Computed values

r²SCAN predicts that the Cu(Ir) defect in Ca₂RuIrSn₄ [Amm2] (1-in-4 replacement) has a lattice constant a of 7.546 Å, a lattice constant b of 4.321 Å, a lattice constant c of 10.94 Å, a mean distance from the doped site to its 9 nearest neighbours of 2.898 Å and a change in volume per atom of 0.000 %. PBEsol predicts that CrAl [Pnma] (remark: doubtful) has a lattice constant a of 8.483 Å, a lattice constant b of 4.118 Å, a lattice constant c of 5.787 Å, a density of 5.190 g/cm³, a mean distance to the nearest neighbour of 2.474 Å and a shortest distance between two atoms of 2.434 Å. r²SCAN predicts that the S(Se) defect (3-fold site) in Co₄InSe₈ [I4̄m2] (1-in-16 replacement) has a lattice constant a of 7.221 Å, a lattice constant c of 10.22 Å, a mean distance from the doped site to its 3 nearest neighbours of 2.232 Å and a change in volume per atom of -0.580 %. r²SCAN gives the Li(Ag) defect in tetragonal AgGaS₂ (1-in-8 replacement) a lattice constant a of 5.739 Å, a lattice constant c of 10.38 Å, a mean distance from the doped site to its 4 nearest neighbours of 2.474 Å and a change in volume per atom of -0.760 %. r²SCAN predicts that In₂Ta₂CO₇ [P1] (two widely spaced dopants) has a lattice constant a of 7.129 Å, a lattice constant b of 7.200 Å, a lattice constant c of 7.709 Å and a shortest distance between the two C atoms of 3.372 Å. r²SCAN gives the O(N) defect in Y₂ScAlN₄ [I4̄] (6.25% O substitution) a lattice constant a of 4.980 Å, a lattice constant c of 9.688 Å, a mean distance from the doped site to its 4 nearest neighbours of 2.173 Å and a change in volume per atom of -0.038 %. r²SCAN predicts that the Cu(Ni) defect (5-fold site) in TiNi₂Si₃ [I4/mmm] (1-in-16 replacement) has a lattice constant a of 3.718 Å, a lattice constant c of 23.15 Å, a mean distance from the doped site to its 5 nearest neighbours of 2.237 Å and a change in volume per atom of 0.367 %. r²SCAN gives VPd₁₄Al [P4/mmm] a lattice constant a of 5.509 Å and a lattice constant c of 7.752 Å. r²SCAN predicts that Pd₄Ag₃Te [I4/mmm] has a lattice constant a of 4.732 Å and a lattice constant c of 11.98 Å. r²SCAN gives PtNi2Cu5 [Pbam] a lattice constant a of 5.106 Å, a lattice constant b of 10.19 Å and a lattice constant c of 3.597 Å. r²SCAN predicts that C substituting for N in Co4N [Pm-3m] (1 in 8) has a lattice constant a of 3.706 Å, a mean distance from the doped site to its 6 nearest neighbours of 1.850 Å and a change in volume per atom of 0.180 %. r²SCAN gives Na2TaVSe4 [P-6m2] a lattice constant a of 3.507 Å and a lattice constant c of 14.75 Å. r²SCAN predicts that PtNiSb₄ [P2/m] has a lattice constant a of 5.308 Å, a lattice constant b of 3.973 Å and a lattice constant c of 6.410 Å. r²SCAN gives MgCuS₂ [P3m1] a lattice constant a of 3.810 Å, a lattice constant c of 6.353 Å, a density of 3.159 g/cm³, a mean distance to the nearest neighbour of 2.320 Å and a shortest distance between two atoms of 2.300 Å. r²SCAN predicts that the Ag(Rh) defect (8-fold site) in Rh₃NiZn₄ [P4/mmm] (1-in-12 replacement) has a lattice constant a of 2.975 Å, a lattice constant c of 11.73 Å, a mean distance from the doped site to its 8 nearest neighbours of 2.651 Å and a change in volume per atom of 0.770 %. r²SCAN predicts that the N(O) defect (site 1 of 2) in Ti₂O₃ [Immm] (1-in-27 replacement) has a lattice constant a of 2.963 Å, a lattice constant b of 3.926 Å, a lattice constant c of 9.072 Å, a mean distance from the doped site to its 4 nearest neighbours of 1.961 Å and a change in volume per atom of 0.477 %. r²SCAN predicts that WAl₂ [Fmmm] has a lattice constant a of 4.558 Å, a lattice constant b of 4.543 Å, a lattice constant c of 8.785 Å, a density of 8.682 g/cm³, a mean distance to the nearest neighbour of 2.680 Å and a mean distance from Al to its 10 nearest neighbours of 2.756 Å. r²SCAN gives Ta2WTiC4 [I-4m2] a lattice constant a of 4.407 Å, a lattice constant c of 8.784 Å, a density of 12.49 g/cm³, a mean distance to the nearest neighbour of 2.186 Å and a shortest distance between two atoms of 2.171 Å. r²SCAN gives the B(C) defect (site 1 of 2) in V₈Ga₂C₃N₃ [P3̄m1] (16.7% B substitution) a lattice constant a of 2.926 Å, a lattice constant c of 22.24 Å, a mean distance from the doped site to its 6 nearest neighbours of 2.118 Å and a change in volume per atom of 0.450 %. r²SCAN gives TaW2Mo2 [R-3m] a lattice constant a of 4.509 Å and a lattice constant c of 13.76 Å. r²SCAN gives the Rh(Co) defect in LaCoC₂ [P4₁] (25% Rh substitution) a lattice constant a of 3.893 Å, a lattice constant c of 14.69 Å, a mean distance from the doped site to its 4 nearest neighbours of 2.122 Å and a change in volume per atom of 3.054 %. PBEsol gives BiSbTe₃ [C2/m] a lattice constant a of 19.21 Å, a lattice constant b of 4.333 Å, a lattice constant c of 7.812 Å and a β of the conventional cell of 97.49 °. r2SCAN+D3(BJ) predicts that the Sb(Se) defect (site 1 of 2) in Sn₃S₄Se₂ [P3m1] (1-in-14 replacement) has a lattice constant a of 3.715 Å, a lattice constant c of 18.30 Å, a mean distance from the doped site to its 3 nearest neighbours of 2.888 Å and a change in volume per atom of 0.579 %. r²SCAN gives the Ca(Mo) defect in wolframite-type NiMoO₄ (25% Ca substitution) (remark: not the ground state) a lattice constant a of 4.509 Å, a lattice constant b of 5.451 Å, a lattice constant c of 5.108 Å, a mean distance from the doped site to its 6 nearest neighbours of 2.265 Å and a change in volume per atom of -0.416 %. r²SCAN gives the Ge(Si) defect (5-fold site) in La₂Pt₄CuSi₃ [C222] (1-in-9 replacement) a lattice constant a of 6.082 Å, a lattice constant b of 6.108 Å, a lattice constant c of 9.908 Å, a mean distance from the doped site to its 5 nearest neighbours of 2.567 Å and a change in volume per atom of 0.607 %. r²SCAN predicts that the Cl(S) defect (site 1 of 2) in ordered Hg₀.₅Zn₀.₅S [Pna2₁] (1-in-16 replacement) has a lattice constant a of 6.908 Å, a lattice constant b of 8.062 Å, a lattice constant c of 6.611 Å, a mean distance from the doped site to its 4 nearest neighbours of 2.750 Å and a change in volume per atom of 2.207 %. r²SCAN gives Sb substituting for Sn (site 1 of 3) in Sn3Ge13 [Cm] (1 in 6) a lattice constant a of 14.40 Å, a lattice constant b of 8.338 Å, a lattice constant c of 7.158 Å, a mean distance from the doped site to its 4 nearest neighbours of 2.694 Å and a change in volume per atom of 0.876 %. r²SCAN gives WMoPtAl9 [P312] a lattice constant a of 4.924 Å and a lattice constant c of 8.624 Å. r²SCAN predicts that Mg8LaAg4 [I4/mmm] has a lattice constant a of 9.907 Å and a lattice constant c of 5.606 Å. r²SCAN predicts that the Se(P) defect in YPt₃P [Pm] (1-in-6 replacement) has a lattice constant a of 3.988 Å, a lattice constant b of 3.990 Å, a lattice constant c of 5.524 Å, a mean distance from the doped site to its 5 nearest neighbours of 2.498 Å and a change in volume per atom of 1.319 %. r²SCAN predicts that the F(O) defect in BaRuO₃ [P6₃mc] (5.56% F substitution) (remark: doubtful: the cells may differ in a second way, such as a distortion that only some of them made, so their differences needn't come from the stated change) has a lattice constant a of 5.742 Å, a lattice constant c of 5.116 Å and a change in volume per atom of 0.199 %. PBEsol gives Si substituting for B in AlBN2 [C222] (under +3% of biaxial strain in the (110) plane ({100} on the underlying cubic axes), 25% Si) a lattice constant a of 3.990 Å, a lattice constant b of 4.068 Å, a lattice constant c of 8.470 Å, a mean distance from the doped site to its 4 nearest neighbours of 1.789 Å and a change in volume per atom of 3.829 %.